ωB97M-V//ωB97X-D3(BJ) predicts that the gas-phase dissociation SnCl4(OMe2)⁻ (in loosely held pieces) → SnCl4⁻ + Me2O (remark: not checked against measurements) has an energy change on dissociation at 0 K of 0.25 eV.
ωB97M-V//ωB97X-D3(BJ) gives the gas-phase dissociation Mo(PhEt)(CO)2⁺ → Mo(CO)2⁺ + PhEt (PhEt: ethylbenzene) (remark: not checked against measurements; far from the other functionals) an energy change on dissociation at 0 K of 3.23 eV.
ωB97M-V//ωB97X-D3(BJ) predicts that the gas-phase dissociation WCp(CO)2⁺ → WCp(CO) + CO⁺ (remark: not checked against measurements; a ground state's spin is unsure) has an energy change on dissociation at 0 K of 9.76 eV.
ωB97M-V//ωB97X-D3(BJ) predicts that the gas-phase dissociation InH2(OMe)⁺ → InH2⁺ + OCH3 (remark: not checked against measurements) has an energy change on dissociation at 0 K of 1.22 eV.